Simulation summary

- orthorhombic Zr2Au3Al4 (Cmce), (101) slab: r2SCAN meta-GGA WF 4.38 eV
- triclinic Ba8Sr8Ca7GdMo8O47N (P1): r2SCAN meta-GGA (remark: without LO-TO splitting) ω_max(Γ) 943 cm-1
- hexagonal IrV3O9 (P-6c2): r2SCAN meta-GGA shear modulus μ 15 GPa, elastic modulus (E) 41 GPa
- trigonal Ti10GaSb6 (P-31m), (0001) slab: r2SCAN meta-GGA WF 3.49 eV
- trigonal Sn5Ta4O15 (P-3m1), (0001) slab, slab: large: the study of adsorption in HSE06+D4 (starting from r²SCAN's structures) OH adsorption energy (HSE06+D4) 1.53 eV
- orthorhombic Ti3W2C4N (Pmma): r2SCAN meta-GGA bulk modulus B 325 GPa
- C15 ScAl2, (110) slab: r2SCAN meta-GGA surface formation energy 1.50 J/m^2
- orthorhombic ZnBe3Se4 (Pmn21): r2SCAN meta-GGA bulk modulus B 75 GPa
- monoclinic BaSrSiO4 (P21/c): r2SCAN meta-GGA magnetization M 0.00 μ_B/atom
- orthorhombic Ga3AsS3 (Cmc21): the study of doping limits (r²SCAN+rVV10, against HSE06's band edges) p-type doping limit above the VBM 0.75 eV, E_CBM − E_pin for n-type doping 0.34 eV, doping limit (lesser of n-type and p-type) 0.34 eV
- rhombohedral Co3ZnGe4 (R-3m): r2SCAN meta-GGA atomic volume 13.8 Å³ per atom
- hexagonal Mo2In2C (P63/mmc), (0001) slab: the study of adsorption in HSE06 (starting from r²SCAN's structures) C adsorption energy (HSE06) 3.98 eV, O adsorption energy (HSE06) 0.30 eV, E_ads(C) − E_ads(O) (HSE06) 3.68 eV